Simulation summary

crystal	symmetry	theory	ideal switching field [MV/cm]
strontium calcium zirconium oxide SrCa3Zr4O12	R3	a switching path (energies and Berry phases in r2SCAN)	5.9
W2HfMg3Li2O12	R3	a switching path (energies and Berry phases in r2SCAN+U)	29.6